Calculated properties

We ran DFT-r2SCAN on Si at the Σ9 (114)[1-10] symmetric tilt grain boundary in fcc Cu (substitutional (Cu replaced), solute loading 3.69 atoms per nm²) (remark: a lower structure may exist) and found that its minimum Si-Cu distance is 2.37 Å, its minimum Si-Si distance is 2.53 Å, its net Bader charge of the Si solute atom is 0.13 e and its extra boundary-normal displacement of the grains compared with the clean boundary (positive = expansion) is 0.03 Å.